We ran r²SCAN + spin-orbit coupling on Ge2 La1 Ni2 (No. 139) (r²SCAN geometry) and found that its a-axis ρ₀λ figure of merit in the constant-mean-free-path approximation is 12.3 ×10⁻¹⁶ Ω m², its product of bulk resistivity and electron mean free path for current along c, with constant mean free path is 9.95 ×10⁻¹⁶ Ω m² and its ρ×λ figure of merit (constant mean free path, from the isotropic average of the conductivity tensor) is 11.4 ×10⁻¹⁶ Ω m². When Pd2Si (P-62m) (r2SCAN structure) is calculated with HSE06 hybrid DFT, the a-axis ρ₀λ figure of merit in the constant-mean-free-path approximation is 22.9 ×10⁻¹⁶ Ω m², the product of bulk resistivity and electron mean free path for current along c, with constant mean free path is 14.2 ×10⁻¹⁶ Ω m² and the ρ×λ figure of merit (constant mean free path, from the isotropic average of the conductivity tensor) is 19.0 ×10⁻¹⁶ Ω m². When Ta2Si (I4/mcm) (r2SCAN structure) is calculated with LAK, the a-axis ρ₀λ figure of merit in the constant-mean-free-path approximation is 17.8 ×10⁻¹⁶ Ω m², the product of bulk resistivity and electron mean free path for current along c, with constant mean free path is 13.5 ×10⁻¹⁶ Ω m² and the ρ×λ figure of merit (constant mean free path, from the isotropic average of the conductivity tensor) is 16.1 ×10⁻¹⁶ Ω m². When alpha-MoSi<sub>2</sub> (r²SCAN geometry) is calculated with r²SCAN + spin-orbit coupling, the a-axis ρ₀λ figure of merit in the constant-mean-free-path approximation is 65.1 ×10⁻¹⁶ Ω m², the product of bulk resistivity and electron mean free path for current along c, with constant mean free path is 50.1 ×10⁻¹⁶ Ω m² and the ρ×λ figure of merit (constant mean free path, from the isotropic average of the conductivity tensor) is 59.2 ×10⁻¹⁶ Ω m². We ran HSE06 hybrid DFT on Ni4 P4 Ta5 (No. 87) (r²SCAN geometry) and found that its a-axis ρ₀λ figure of merit in the constant-mean-free-path approximation is 29.3 ×10⁻¹⁶ Ω m², its product of bulk resistivity and electron mean free path for current along c, with constant mean free path is 20.2 ×10⁻¹⁶ Ω m² and its ρ×λ figure of merit (constant mean free path, from the isotropic average of the conductivity tensor) is 25.5 ×10⁻¹⁶ Ω m². We ran HSE06 hybrid DFT on C15 ZrMo2 (Fd-3m) (r2SCAN structure) and found that its ρ₀λ figure of merit in the constant-mean-free-path approximation is 12.9 ×10⁻¹⁶ Ω m². We ran HSE06 hybrid DFT on Ba (No. 225) (r²SCAN geometry) (remark: this method found a gap on its coarse mesh, which may be false; the lattice has imaginary phonons at 295 K in one or more functionals) and found that its ρ₀λ figure of merit in the constant-mean-free-path approximation is 90.8 ×10⁻¹⁶ Ω m². We ran HSE06 hybrid DFT on Ca2 N1 (No. 166) (r²SCAN geometry) (remark: without dispersion, so weakly bound layers or chains may lie too far apart) and found that its a-axis ρ₀λ figure of merit in the constant-mean-free-path approximation is 22.4 ×10⁻¹⁶ Ω m², its product of bulk resistivity and electron mean free path for current along c, with constant mean free path is 410 ×10⁻¹⁶ Ω m² and its ρ×λ figure of merit (constant mean free path, from the isotropic average of the conductivity tensor) is 32.7 ×10⁻¹⁶ Ω m². When Li2PdIn (F-43m) is calculated with TASK (remark: not checked against measurements), the ρ₀λ figure of merit in the constant-mean-free-path approximation is 9.14 ×10⁻¹⁶ Ω m². When B5 Ca2 Os3 (No. 5) (relaxed using the r2SCAN functional, b the shortest axis and a the longest) is calculated with r2SCAN meta-GGA, the ρ×λ figure of merit (constant mean free path, from the isotropic average of the conductivity tensor) is 25.6 ×10⁻¹⁶ Ω m². We ran HSE06 hybrid DFT on B2 Co1 Ta1 (No. 62) (r2SCAN cell and atomic positions, with c > a > b) and found that its a-axis ρ₀λ figure of merit in the constant-mean-free-path approximation is 59.1 ×10⁻¹⁶ Ω m², its product of bulk resistivity and electron mean free path for current along b, with constant mean free path is 35.5 ×10⁻¹⁶ Ω m², its product of bulk resistivity and electron mean free path for current along c, with constant mean free path is 27.2 ×10⁻¹⁶ Ω m² and its ρ×λ figure of merit (constant mean free path, from the isotropic average of the conductivity tensor) is 36.6 ×10⁻¹⁶ Ω m². When C49 HfSi2 (Cmcm) is calculated with RPBE (remark: not checked against measurements), the a-axis ρ₀λ figure of merit in the constant-mean-free-path approximation is 19.1 ×10⁻¹⁶ Ω m², the product of bulk resistivity and electron mean free path for current along b, with constant mean free path is 39.4 ×10⁻¹⁶ Ω m², the product of bulk resistivity and electron mean free path for current along c, with constant mean free path is 16.1 ×10⁻¹⁶ Ω m² and the ρλ averaged over directions at constant λ is 21.4 ×10⁻¹⁶ Ω m².